DFT results

SrGaN (strontium gallium nitride) in P4/nmm, (100) surface, thickness t = 3.8 Å by r²SCAN → average nearest-neighbor distance 2.007 Å, slab thickness between the outermost nuclei 2.222 Å, shortest nearest-neighbor distance 1.814 Å
CoTeI in C2/m, freestanding sheet, N = 2 layers by r2SCAN+rVV10 → average nearest-neighbor distance 2.553 Å, thickness excluding van der Waals radii 9.351 Å, average layer-to-layer distance 6.329 Å
orthorhombic CrF8Mn2Sr in Cmmm, no. 65, (100) facet, thickness t = 10.5 Å by HSE (remark: not the ground state) → average nearest-neighbor distance 2.084 Å, slab thickness between the outermost nuclei 9.690 Å, shortest nearest-neighbor distance 1.937 Å
ordered In$_{0.8}$Al$_{0.2}$P$_{0.2}$Sb$_{0.8}$(100) slab in Imm2, thickness t = 6.7 Å by HSE → average nearest-neighbor distance 2.654 Å, slab thickness between the outermost nuclei 5.245 Å, shortest nearest-neighbor distance 2.376 Å
intermetallic Sc$_{2}$Pt$_{2}$Ga, thin (100)-oriented layer, approximately 8 Å thick, indexed in the ordered unit cell, with Sn on the outermost Ga sites by GGA-PBEsol → average nearest-neighbor distance 2.624 Å, thickness excluding van der Waals radii 7.118 Å, shortest interatomic distance between a substituted site and the remainder of the film 2.852 Å
Ba3Cu2O5, (010) film, about 8 Å thick (on the ordered crystal's own axes), with Sr for the outermost Ba by GGA-PBEsol → average nearest-neighbor distance 2.088 Å, thickness excluding van der Waals radii 6.700 Å, shortest interatomic distance between a substituted site and the remainder of the film 2.483 Å
intermetallic La$_{4}$Ag$_{3}$Sn(100) slab in I4/mmm, thickness t = 5.4 Å by r²SCAN → average nearest-neighbor distance 3.102 Å, slab thickness between the outermost nuclei 2.826 Å, shortest nearest-neighbor distance 3.035 Å
SrRuOsO$_{6}$ (strontium ruthenium osmium oxide) in P312, (11-20) surface, thickness t = 5.3 Å by GGA-PBEsol → average nearest-neighbor distance 1.883 Å, slab thickness between the outermost nuclei 4.530 Å, shortest nearest-neighbor distance 1.749 Å
intermetallic Co$_{3}$Ni(100) slab in Pmmn, thickness t = 4.0 Å by GGA-PBEsol → average nearest-neighbor distance 2.355 Å, slab thickness between the outermost nuclei 1.969 Å, shortest nearest-neighbor distance 2.342 Å
Ga3TeSeS in Cm, sheet, 1 layer by HSE06+D3 → average nearest-neighbor distance 2.434 Å, thickness excluding van der Waals radii 4.955 Å, lattice parameter a 3.816 Å, b 19.72 Å
VSn$_{2}$Se$_{6}$ (vanadium tin selenide) in R-3, freestanding sheet, 1 monolayer by r2SCAN+D3(BJ) → average nearest-neighbor distance 2.555 Å, thickness excluding van der Waals radii 3.025 Å, lattice parameter a 6.503 Å
CsRb$_{2}$LaF$_{6}$ (cesium rubidium lanthanum fluoride) in C2/m, (010) surface, thickness t = 10.5 Å by HSE → average nearest-neighbor distance 2.455 Å, slab thickness between the outermost nuclei 9.589 Å, shortest nearest-neighbor distance 2.259 Å
CsSrBiBr$_{6}$ (cesium strontium bismuth bromide) in P312, (11-20) surface, thickness t = 3.8 Å by GGA-PBEsol → average nearest-neighbor distance 2.836 Å, slab thickness between the outermost nuclei 3.692 Å, shortest nearest-neighbor distance 2.692 Å
TaNiGa, (110) film, about 12 Å thick, with In for the outermost Ga by GGA-PBEsol → average nearest-neighbor distance 2.486 Å, thickness excluding van der Waals radii 11.13 Å, shortest interatomic distance between a substituted site and the remainder of the film 2.590 Å
intermetallic Ni$_{2}$Cu(101) slab in I4$_{1}$/amd, thickness t = 10.3 Å by r²SCAN → average nearest-neighbor distance 2.417 Å, slab thickness between the outermost nuclei 9.915 Å, shortest nearest-neighbor distance 2.320 Å
ordered Ga$_{0.5}$Al$_{0.5}$N(010) slab in Pna2$_{1}$, thickness t = 9.4 Å by HSE → average nearest-neighbor distance 1.854 Å, slab thickness between the outermost nuclei 7.908 Å, shortest nearest-neighbor distance 1.778 Å
MgMnGe (magnesium manganese germanide), thin (100)-oriented layer, about 8 Å thick, with gallium in place of the outermost magnesium by GGA-PBEsol → average nearest-neighbor distance 2.528 Å, thickness excluding van der Waals radii 6.108 Å, shortest interatomic distance between a substituted site and the remainder of the film 2.702 Å
intermetallic Ti$_{4}$IrAu(110) slab in P4/mmm, thickness t = 6.4 Å by r²SCAN → average nearest-neighbor distance 2.666 Å, slab thickness between the outermost nuclei 4.416 Å, shortest nearest-neighbor distance 2.576 Å
SrCuO6I in P312, (11-20) surface, 5.1 Å film by r²SCAN → average nearest-neighbor distance 1.879 Å, slab thickness between the outermost nuclei 4.024 Å, shortest nearest-neighbor distance 1.754 Å
Hf$_{2}$Nb$_{2}$C$_{3}$ (hafnium niobium carbide) in C2/m, (001) surface, thickness t = 16.0 Å by r²SCAN → average nearest-neighbor distance 2.170 Å, slab thickness between the outermost nuclei 14.30 Å, shortest nearest-neighbor distance 2.032 Å
intermetallic HfTiAuCu(110) slab in P4mm, thickness t = 9.3 Å by r²SCAN → average nearest-neighbor distance 2.661 Å, slab thickness between the outermost nuclei 7.058 Å, shortest nearest-neighbor distance 2.624 Å
IrP2 in P21/c, (010) surface, 5.8 Å film by r²SCAN → average nearest-neighbor distance 2.229 Å, slab thickness between the outermost nuclei 4.375 Å, shortest nearest-neighbor distance 2.196 Å
intermetallic AgCu$_{9}$(110) slab in Pmmm, thickness t = 8.3 Å by r²SCAN → average nearest-neighbor distance 2.508 Å, slab thickness between the outermost nuclei 6.742 Å, shortest nearest-neighbor distance 2.484 Å
Mn3Fe in P63/mmc, (10-10) surface, 12.7 Å film by GGA-PBEsol (remark: doubtful) → average nearest-neighbor distance 2.405 Å, slab thickness between the outermost nuclei 11.25 Å, shortest nearest-neighbor distance 2.392 Å
Nb$_{2}$Te (niobium telluride) in C2/m, (001) surface, thickness t = 9.5 Å by r²SCAN → average nearest-neighbor distance 2.771 Å, slab thickness between the outermost nuclei 7.139 Å, shortest nearest-neighbor distance 2.687 Å
Pt6AuCu5 in Immm, (001) surface, 11.6 Å film by r²SCAN → average nearest-neighbor distance 2.612 Å, slab thickness between the outermost nuclei 9.786 Å, shortest nearest-neighbor distance 2.567 Å
ordered In$_{0.8}$Al$_{0.2}$As$_{0.4}$Sb$_{0.6}$(100) slab in Imm2, thickness t = 6.6 Å by r²SCAN → average nearest-neighbor distance 2.686 Å, slab thickness between the outermost nuclei 5.197 Å, shortest nearest-neighbor distance 2.446 Å
LaO2 in C2/m, (010) surface, 10.2 Å film by HSE → average nearest-neighbor distance 2.028 Å, slab thickness between the outermost nuclei 8.107 Å, shortest nearest-neighbor distance 1.457 Å
intermetallic MgV$_{2}$Ir$_{3}$(101) slab in P4/mmm, thickness t = 8.2 Å by r²SCAN → average nearest-neighbor distance 2.470 Å, slab thickness between the outermost nuclei 6.843 Å, shortest nearest-neighbor distance 2.284 Å
intermetallic Ti$_{4}$AgAl$_{5}$(110) slab in P4/mmm, thickness t = 4.0 Å by r²SCAN → average nearest-neighbor distance 2.677 Å, slab thickness between the outermost nuclei 2.821 Å, shortest nearest-neighbor distance 2.628 Å
BaPt$_{4}$B$_{4}$ (barium platinum boride) in I4/m, (001) surface, thickness t = 5.3 Å by r²SCAN → average nearest-neighbor distance 2.193 Å, slab thickness between the outermost nuclei 4.144 Å, shortest nearest-neighbor distance 2.039 Å
intermetallic BaHg$_{2}$(110) slab in Imma, thickness t = 4.3 Å by r²SCAN → average nearest-neighbor distance 3.157 Å, slab thickness between the outermost nuclei 3.453 Å, shortest nearest-neighbor distance 3.100 Å